compound & space group & case & theory & remark & result \\
\hline
the gas-phase reaction Ir(hfac)(CO)2 → Ir(CO)2 + hfac & - & hfac: hexafluoroacetylacetonato & ωB97M(2)//PBE0-D3(BJ) & not checked against measurements; spin-orbit coupling is treated only roughly & bond dissociation enthalpy (BDE) at 298 K 472.2 kJ mol⁻¹ \\
Au3In & Pmmn & with the a axis shorter than b & TASK & not checked against measurements & specific Sharvin conductance, (111) plane 0.807 ×10¹⁵ S/m²; average Sharvin conductance per unit area over all plane orientations 0.803 ×10¹⁵ S/m² \\
transition state of the gas-phase ligand exchange Mo(CH2CHCH2)Cp(CO)2 + AlH3 → MoHCp(CO)2 + AlH2(CH2CHCH2) & - & singlet path, step 1 of 2 & ωB97X-D3(BJ) & - & imag. freq. (abs. value) 369 cm^-1; bond length d_Mo–Al of the additional bond between the two reacting species 3.05 Å; MBO of the extra Mo–Al bond between the two reactants 0.24; q$_{Hirshfeld}$ (first reactant fragment) 0.30 e \\
4H-SiC & - & Ge$_{\mathrm{C}}$, 4H polytype, hexagonal (h) C site, charge +2, 2 unpaired electrons, no free-carrier scattering, 1e20 defects/cm³ & HSE06 (partly with r2SCAN force constants) + T-matrix and Boltzmann transport & the same calculation in r2SCAN missed its lab check on dopants that give free carriers; leaves out scattering by the defect's spin or reorientation; rough, as its electronic state depends on the k-points; the force constants are rough & mean inverse phonon lifetime at 2 THz from the defect mass difference alone 0.38 ns⁻¹; mean inverse phonon lifetime at 3 THz from the defect mass difference alone 2.4 ns⁻¹; mean inverse phonon lifetime at 4 THz from the defect mass difference alone 11 ns⁻¹; mean inverse phonon lifetime at 6 THz from the defect mass difference alone 180 ns⁻¹; mean inverse phonon lifetime at 8 THz from the defect mass difference alone 110 ns⁻¹; mean inverse phonon lifetime at 12 THz from the defect mass difference alone 61 ns⁻¹ \\